MGGAC gives AlLiKCsH6 in F-43m a hole mass (harmonic mean over directions) of 0.764 m_e.

GGA-PBEsol gives a neutral Hf vacancy defect (next to 4 Hf and 12 Mn) in intermetallic Hf3Mn8Al in P3m1 (supercell of 36 atoms) a density of states within about 0.4 eV of the Fermi level of 1.168 states/eV per atom and a spin polarisation near the Fermi level of 1.54 %.

GGA-PBEsol gives intermetallic Au2Cu3InSn6 in R-3 a density of states within about 0.4 eV of the Fermi level of 0.381 states/eV per atom.

MACE-MPA-0 (machine-learned potential) predicts that Hg3STe2 in C2 has a formation energy of -0.1 eV/atom.

rev-vdW-DF2 gives a (100) slab of yttrium cobalt ruthenium germanide (YCoRuGe2) in I-4m2 (4.0 Å thin film) a work function of 4.6 eV.

r2SCAN+SOC gives a neutral vanadium vacancy defect (site 3 of 5) in intermetallic V14MoIr in P4/mmm (supercell of 32 atoms) a density of states within about 0.4 eV of the Fermi level of 1.192 states/eV per atom.

MACE-MPA-0 (machine-learned potential) gives the (100) intermetallic La3Ir surface in Pnma (11.0 Å thin film) a surface energy of 0.8 J/m2.

HSE gives a neutral Ag-on-Ga antisite defect (9-fold site) in intermetallic Ag6InGa8 in R-3 (supercell of 30 atoms) (remark: doubtful) a density of states within about 0.4 eV of the Fermi level of 0.246 states/eV per atom.